Task: estimate the r2SCAN result for orthorhombic LuThIr (space group Pnma).
Answer: elastic bulk modulus 91 GPa, shear modulus μ 20 GPa and elastic modulus 56 GPa

Task: estimate the r²SCAN+U result for LiNiVF7 (space group C2).
Answer: net magnetic moment μ 0.00 μB per atom

Q: What does DD-r²SCANH give for monoclinic AlV2BO8 (space group C2)?
A: The DD-r2SCANH minimum direct gap minus fundamental gap is 0.21 eV.

Q: What does r²SCAN+D4 give for monoclinic (PCl3)(PIBr2Cl2) (space group Cm)?
A: The formation energy per atom is -0.62 eV per atom.